Calculated properties

We ran hybrid DFT (HSE06) on Ca2O8Si3 (C2/m) and found that its computed smallest direct gap is 6.649 eV and its median energy of the optical transitions is 14.90 eV. When copper silver bismuth oxide (CuAgBi2O4) (P1) is calculated with MACE-MPA-0 (machine-learned potential) (remark: without LO-TO splitting), the top optical phonon is 505 cm⁻¹. When C6H6BIO2 (P-1) (at 1 GPa) is calculated with DD-r2SCANH, the computed band gap is 5.60 eV. We ran rev-vdW-DF2 on HfS6Se2Sn3 (P3m1) ((10-10) plane strained biaxially by -1.5%) and found that its energy relative to the unstrained cell is 3.006 meV/atom and its mean in-plane stress, positive in tension is -1.306 GPa. We ran DFT-PBEsol on the V-Mn-Ru compound V4MnRu (P4/mmm) (+3% shear, axes [100] and [001]) and found that its density of states within about 0.2 eV of the Fermi level is 0.620 states/eV per atom, its energy relative to the unstrained cell is 3.359 meV/atom and its shear stress is 2.925 GPa. When CaCu2Sn2 (I4/mmm) is calculated with DFT-PBEsol, the energy of formation is -0.31 eV per atom. We ran DFT (r2SCAN) on Ba2S2Se2Sn (P21/m) and found that its mean electron mass is 0.43 electron masses. We ran PET-OMat-S (machine-learned potential) on Al5BiN2P2 (I-4m2) and found that its bulk modulus is 85 GPa. When CS14 (R-3m) is calculated with evGW0@r2SCAN, the computed smallest direct gap is 4.828 eV. We ran SevenNet-l3i5 (machine-learned potential) on the Fe-Pd-Ni compound Fe2Pd2Ni5 (C2/m) ((010) plane strained biaxially by +1.5%) and found that its energy relative to the unstrained cell is 2.647 meV/atom and its mean in-plane stress, positive in tension is 2.270 GPa. We ran DD-RSH-CAM on N8Si5Sn (I-4) (lattice fixed to that of GeSi5N8) and found that its computed smallest direct gap is 6.164 eV. We ran DFT-PBEsol on the Pu-Mg compound PuMg2 (Fd-3m) and found that its net moment is 2.05 μB per atom.